We ran hybrid DFT (HSE06) on Cs1 Mg1 O4 Sn1 Tl1 [R3] and found that its calculated band gap is 4.21 eV. When Br1 S2 Sc1 Sn1 [Pnma] is calculated with the study of doping limits (r2SCAN+rVV10, against HSE06's band edges), the p-type doping limit above the valence-band top is 0.94 eV, the n-type doping limit below the conduction-band bottom is 0.96 eV and the lower doping limit is 0.94 eV. We ran r2SCAN+rVV10 on Al5 Ga2 N6 O2 Rb1 [Cmc21] and found that its energy above competing phases is 60 meV/atom. When TlO(OH) [Pnma] is calculated with r2SCAN+rVV10, the bulk modulus is 96 GPa. When a neutral Cd vacancy (V_Cd) in Cd6 In1 Li3 Se8 Te4 Tl2 [P2] (Cd-rich) is calculated with r2SCAN+rVV10, the formation energy is 3.47 eV. We ran DFT (PBEsol) on As2 O6 Zn3 [Pbam] and found that its density is 4.25 g/cm³ and its energy above competing phases is -21 meV/atom. Experimentally, As2 O6 Zn3 (Pbam) has a density of 4.27 g/cm³ (reinerite, specific gravity). We ran r2SCAN0 on Ag1 Bi1 F4 [Cm] (without spin polarization) and found that its volume is 15.2 Å³/atom. When O5 Sc2 V1 [Cmc21] is calculated with r2SCAN+rVV10, the calculated least direct gap is 1.00 eV.